Relaxed structures from a DFT study of Co on Ta's site in Ta2O5 (C2/c)

They can include metastable forms and reference structures, such as a clean host or a free molecule. Learned potentials proposed many of the starting structures, and made any amorphous part.

A periodic cell (CoO50Ta19, charge +4, net moment 2 μB), relaxed in DD-RSH-CAM with forces of up to 0.40 eV/Å left:
70
Lattice="6.4114 -7.3006 0.0282 -7.7548 -2.4335 5.341 -5.068 -7.3006 -5.3974" pbc="T T T"
Ta -1.177 -13.263 -4.179
Ta -3.634 -10.673 -3.965
O 1.65 -12.853 -3.665
Co -2.942 -6.549 -3.723
O -1.784 -10.108 -3.402
O -1.795 -14.936 -3.297
O 1.842 -11.75 -3.292
O -4.304 -9.279 -2.92
O -0.974 -7.508 -2.731
O -0.826 -12.44 -2.593
O -7.114 -10.166 -2.61
O -3.332 -11.687 -2.089
O 3.124 -9.504 -2.018
O -3.326 -6.944 -1.833
Ta -7.743 -8.76 -1.649
Ta -1.42 -10.921 -1.446
O -6.088 -7.859 -1.406
Ta -1.488 -6.146 -1.407
O 0.286 -5.44 -1.352
Ta -4.394 -13.015 -1.325
O -6.182 -12.705 -1.349
O 0.374 -10.298 -1.349
Ta 2.007 -6.121 -1.302
Ta -4.315 -8.48 -1.19
Ta 2.133 -10.763 -0.887
O -8.857 -11.95 -0.752
O -2.706 -14.421 -0.655
O -2.447 -9.426 -0.699
O 3.907 -7.002 -0.601
O -2.49 -4.536 -0.64
O -3.897 -14.908 -0.382
O 1.386 -2.777 -0.275
O -4.927 -10.074 -0.174
O -4.937 -5.161 -0.221
O -1.573 -12.007 0.013
O -7.86 -9.511 0.021
O 1.459 -7.525 -0.041
O -7.86 -14.495 0.076
O -1.511 -2.242 0.149
O -1.45 -7.064 0.164
O -10.275 -10.335 0.43
O -4.028 -12.589 0.603
O -3.98 -7.697 0.675
O 2.341 -5.158 0.697
O -4.036 -2.721 0.72
Ta -8.475 -11.013 1.087
Ta -1.971 -3.869 1.197
O -6.72 -11.692 1.297
Ta -2.156 -8.569 1.251
O -6.773 -6.752 1.3
Ta -4.971 -10.962 1.433
O -0.366 -9.225 1.375
Ta -5.001 -6.082 1.379
Ta -8.518 -6.031 1.369
O -0.238 -4.402 1.41
Ta 1.301 -8.397 1.579
O -3.178 -10.11 2.042
O -3.098 -5.285 1.967
O -9.537 -7.471 2.098
O -5.721 -9.54 2.523
O -5.577 -4.624 2.462
O 0.728 -6.953 2.667
O -2.133 -7.633 2.809
O -8.451 -5.04 2.84
O -4.667 -7.033 3.325
O -4.625 -2.117 3.286
Ta -2.894 -6.201 3.904
Ta -2.811 -10.923 4.007
O -1.046 -10.238 4.122
Ta -5.7 -3.664 4.052

A periodic cell (CoO50Ta19, charge +3, net moment 5 μB), relaxed in DD-RSH-CAM with forces of up to 0.23 eV/Å left:
70
Lattice="6.4114 -7.3006 0.0282 -7.7548 -2.4335 5.341 -5.068 -7.3006 -5.3974" pbc="T T T"
O 1.54 -13.729 -4.861
Ta -1.173 -13.205 -4.168
O -5.552 -7.089 -4.183
Ta -3.685 -10.703 -3.949
Co -3.003 -6.224 -3.628
O -1.811 -14.873 -3.351
O -1.779 -10.02 -3.373
O 2.246 -12.039 -2.881
O -4.283 -9.296 -2.848
O -0.791 -12.385 -2.599
O -7.199 -9.929 -2.618
O -0.791 -7.52 -2.586
O -3.284 -11.714 -2.104
O 3.137 -9.473 -2.077
O -3.209 -6.945 -1.901
Ta -1.365 -10.826 -1.468
Ta -7.838 -8.497 -1.496
Ta -4.141 -13.165 -1.355
O 0.428 -10.278 -1.363
O -6.064 -7.794 -1.368
Ta 2.148 -6.109 -1.364
O -6.011 -12.855 -1.26
Ta -1.338 -6.077 -1.319
O 0.402 -5.387 -1.303
Ta -4.298 -8.445 -1.18
Ta 2.196 -10.904 -1.114
O -2.624 -14.31 -0.654
O -8.855 -11.827 -0.721
O -2.406 -9.369 -0.686
O 3.932 -6.943 -0.673
O -2.403 -4.527 -0.642
O -4.891 -10.028 -0.185
O -4.888 -5.168 -0.2
O 1.447 -2.601 -0.159
O 1.496 -7.514 -0.094
O -1.522 -11.916 0.001
O -7.899 -14.379 0.092
O -7.836 -9.441 0.061
O -1.48 -2.159 0.071
O -1.391 -7.037 0.213
O -4.019 -12.613 0.622
O -10.305 -9.99 0.586
O -3.963 -2.758 0.605
O -3.927 -7.635 0.672
O 2.329 -5.106 0.702
Ta -8.487 -10.912 1.19
Ta -8.457 -6.06 1.188
Ta -2.077 -3.641 1.248
O -6.739 -11.635 1.27
O -0.322 -9.211 1.339
Ta -2.099 -8.544 1.277
O -6.692 -6.716 1.277
Ta -4.962 -11.003 1.367
Ta -4.919 -6.057 1.421
O -0.318 -4.26 1.404
Ta 1.407 -8.463 1.456
O -3.16 -10.073 1.984
O -3.08 -5.18 2.025
O -9.355 -7.567 2.072
O -5.661 -9.518 2.47
O -5.572 -4.568 2.499
O 0.777 -7.04 2.634
O -8.515 -5.067 2.705
O -2.136 -7.579 2.826
O -4.614 -6.972 3.317
O -4.606 -2.069 3.31
Ta -2.774 -10.938 3.875
Ta -2.756 -6.082 3.935
O -0.998 -10.291 3.957
Ta -5.59 -3.603 4.043

A periodic cell (CoO50Ta19, charge +2, net moment 4 μB), relaxed in DD-RSH-CAM with forces of up to 0.33 eV/Å left:
70
Lattice="6.4114 -7.3006 0.0282 -7.7548 -2.4335 5.341 -5.068 -7.3006 -5.3974" pbc="T T T"
O 1.489 -13.936 -4.598
Ta -1.193 -13.208 -4.177
O -5.69 -7.263 -3.983
Ta -3.733 -10.719 -3.942
Co -3.08 -6.142 -3.642
O -1.825 -14.872 -3.354
O -1.78 -10.005 -3.375
O 2.268 -12.035 -2.919
O -4.291 -9.309 -2.829
O -0.819 -12.393 -2.61
O -7.194 -9.922 -2.627
O -0.751 -7.535 -2.569
O -3.298 -11.72 -2.125
O 3.16 -9.444 -2.071
O -3.182 -6.967 -1.91
Ta -1.348 -10.821 -1.475
Ta -7.837 -8.5 -1.492
Ta -4.134 -13.19 -1.378
Ta 2.22 -11.058 -1.384
O 0.439 -10.314 -1.4
O -6.06 -7.793 -1.359
Ta -1.33 -6.085 -1.351
Ta 2.142 -6.104 -1.377
O 0.407 -5.371 -1.309
O -6.003 -12.872 -1.248
Ta -4.281 -8.429 -1.173
O -8.847 -11.831 -0.708
O -2.402 -9.362 -0.681
O 3.931 -6.932 -0.672
O -2.407 -4.526 -0.691
O -2.617 -14.315 -0.649
O -4.885 -10.02 -0.185
O -4.863 -5.129 -0.165
O 1.5 -7.503 -0.104
O 1.449 -2.565 -0.13
O -1.504 -11.917 -0.019
O -7.873 -14.407 0.099
O -7.822 -9.446 0.054
O -1.468 -2.136 0.059
O -1.392 -7.021 0.206
O -3.99 -12.59 0.614
O -10.291 -9.937 0.592
O -3.938 -2.743 0.631
O -3.925 -7.619 0.677
O 2.317 -5.094 0.684
Ta -8.496 -10.914 1.195
Ta -8.458 -6.059 1.193
Ta -2.171 -3.604 1.217
O -6.737 -11.617 1.271
O -0.318 -9.205 1.326
Ta -2.09 -8.521 1.268
O -6.685 -6.694 1.28
Ta -4.946 -11.001 1.36
Ta 1.447 -8.529 1.404
Ta -4.914 -6.024 1.426
O -0.364 -4.221 1.353
O -3.159 -10.053 1.973
O -3.081 -5.173 2.039
O -9.3 -7.574 2.081
O -5.656 -9.504 2.457
O -5.58 -4.559 2.536
O 0.798 -7.052 2.629
O -8.492 -5.036 2.694
O -2.13 -7.568 2.824
O -4.602 -6.965 3.334
O -4.602 -2.065 3.314
Ta -2.791 -10.924 3.869
O -1.005 -10.243 3.986
Ta -2.752 -6.085 3.954
Ta -5.611 -3.568 4.069

A periodic cell (CoO50Ta19, net moment 2 μB), relaxed in DD-RSH-CAM with forces of up to 0.15 eV/Å left:
70
Lattice="6.4114 -7.3006 0.0282 -7.7548 -2.4335 5.341 -5.068 -7.3006 -5.3974" pbc="T T T"
Ta -0.631 -13.446 -4.133
Ta -3.58 -10.954 -3.997
O -5.332 -6.692 -4.015
Co -3.519 -6.149 -3.818
O -1.77 -14.922 -3.351
O -1.801 -10.075 -3.373
O 2.163 -11.796 -2.827
O -4.279 -9.492 -2.819
O -0.779 -12.395 -2.6
O -7.202 -9.997 -2.617
O -0.813 -7.538 -2.605
O -3.314 -6.939 -2.07
O -3.295 -11.838 -2.028
O 3.118 -9.42 -1.998
Ta -1.437 -10.965 -1.468
Ta -7.842 -8.53 -1.501
Ta -1.476 -6.079 -1.478
O -6.078 -7.848 -1.381
O 0.324 -5.434 -1.355
O -6.061 -12.799 -1.307
O 0.348 -10.279 -1.326
Ta -4.289 -8.502 -1.298
Ta -4.251 -13.309 -1.247
Ta 2.107 -6.064 -1.206
Ta 2.116 -10.836 -1.059
O -2.55 -14.321 -0.661
O -8.848 -11.863 -0.736
O -2.456 -9.409 -0.711
O -2.47 -4.52 -0.666
O 3.979 -6.978 -0.635
O -4.915 -15.009 -0.098
O -4.938 -9.979 -0.13
O 1.481 -7.553 -0.092
O -4.956 -5.118 -0.146
O 1.445 -2.71 -0.143
O -7.882 -14.366 0.058
O -1.51 -11.948 0.066
O -7.852 -9.473 0.055
O -1.502 -7.044 0.066
O -1.477 -2.195 0.09
O -10.302 -10.141 0.547
O -3.964 -7.623 0.643
O -3.981 -12.513 0.661
O 2.438 -5.186 0.661
O -3.968 -2.742 0.668
Ta -8.582 -10.93 1.178
Ta -2.149 -8.53 1.22
Ta -8.566 -6.11 1.223
Ta -2.064 -3.696 1.243
O -6.762 -11.596 1.287
O -0.341 -9.148 1.332
O -6.766 -6.74 1.297
Ta -5.014 -10.938 1.419
Ta -4.991 -6.081 1.427
O -0.312 -4.335 1.363
Ta 1.415 -8.454 1.502
O -3.127 -10.067 2.004
O -9.59 -7.615 1.985
O -3.101 -5.198 1.986
O -5.606 -9.491 2.587
O 0.778 -7.018 2.603
O -5.579 -4.622 2.561
O -8.559 -5.123 2.748
O -2.144 -7.554 2.758
O -4.626 -6.979 3.322
O -4.629 -2.096 3.315
Ta -2.791 -10.939 3.919
Ta -2.809 -6.093 3.92
O -1.013 -10.294 4.003
Ta -5.643 -3.608 4.131

A periodic cell (CoO50Ta19, net moment 6 μB), relaxed in DD-RSH-CAM with forces of up to 0.11 eV/Å left:
70
Lattice="6.4114 -7.3006 0.0282 -7.7548 -2.4335 5.341 -5.068 -7.3006 -5.3974" pbc="T T T"
Ta -0.65 -13.437 -4.136
Ta -3.575 -10.942 -3.992
O -5.342 -6.713 -4.006
Co -3.538 -6.173 -3.86
O -1.769 -14.923 -3.359
O -1.793 -10.066 -3.38
O 2.169 -11.849 -2.85
O -4.271 -9.487 -2.816
O -0.778 -12.399 -2.602
O -7.207 -9.99 -2.617
O -0.814 -7.538 -2.607
O -3.279 -11.82 -2.036
O 3.12 -9.444 -2.004
O -3.284 -6.976 -1.985
Ta -1.434 -10.964 -1.462
Ta -7.834 -8.514 -1.501
Ta -1.486 -6.093 -1.454
O -6.075 -7.847 -1.371
O 0.321 -5.438 -1.357
Ta -4.253 -13.297 -1.269
O -6.064 -12.773 -1.316
O 0.358 -10.291 -1.332
Ta -4.278 -8.501 -1.288
Ta 2.099 -6.06 -1.206
Ta 2.122 -10.858 -1.068
O -2.537 -14.304 -0.677
O -8.857 -11.853 -0.738
O -2.451 -9.415 -0.695
O -2.465 -4.525 -0.659
O 3.979 -6.978 -0.633
O -4.934 -14.946 -0.181
O -4.948 -5.137 -0.153
O -4.94 -9.984 -0.12
O 1.483 -7.557 -0.096
O 1.449 -2.699 -0.143
O -7.88 -14.36 0.061
O -1.505 -11.944 0.071
O -7.865 -9.464 0.055
O -1.48 -7.046 0.095
O -1.481 -2.195 0.092
O -3.983 -12.513 0.648
O -10.329 -10.118 0.558
O -3.963 -7.634 0.669
O 2.439 -5.181 0.66
O -3.972 -2.753 0.657
Ta -8.575 -10.923 1.178
Ta -2.144 -8.533 1.233
Ta -8.57 -6.116 1.221
Ta -2.061 -3.696 1.247
O -6.768 -11.595 1.289
O -0.339 -9.161 1.338
O -6.77 -6.743 1.302
Ta -5.011 -10.941 1.42
Ta -4.99 -6.091 1.43
O -0.309 -4.327 1.368
Ta 1.414 -8.453 1.496
O -3.129 -10.071 2.011
O -9.611 -7.607 1.994
O -3.107 -5.198 1.989
O -5.606 -9.498 2.592
O 0.785 -7.001 2.577
O -5.584 -4.619 2.554
O -8.561 -5.123 2.743
O -2.143 -7.554 2.771
O -4.629 -6.977 3.327
O -4.634 -2.089 3.316
Ta -2.79 -10.943 3.917
Ta -2.804 -6.088 3.919
O -1.015 -10.295 4.005
Ta -5.642 -3.607 4.116
